At the DFT-r2SCAN level, Ta2Ni8Cu2Zn5Al3 (R3m) shows a net spin moment of 0.0 Bohr magnetons per atom.

According to DFT-r2SCAN, WNi3Cu2 (Cm) has a net spin moment of 0.0 Bohr magnetons per atom.

According to DFT-r2SCAN, HgFeO3 (R-3c) (remark: the magnetic order is undecided) has a net spin moment of 0.8 Bohr magnetons per atom.

According to DFT-r2SCAN, BeGa2GeN4 (I-4) has a net spin moment of 0.0 Bohr magnetons per atom.

At the DFT-r2SCAN level, Mo5Si2 (P2) shows a net spin moment of 0.0 Bohr magnetons per atom.

At the DFT-PBEsol level, Ti5Fe3C (P4/mmm) shows a net spin moment of 0.0 Bohr magnetons per atom.

At the DFT-r2SCAN level, HoNiPb5 (P21/m) (remark: 4f moments left out) shows a net spin moment of 0.0 Bohr magnetons per atom.

At the r2SCAN+U level, NaLi3Fe4Mo4O20 (Cm) shows a net spin moment of 0.0 Bohr magnetons per atom.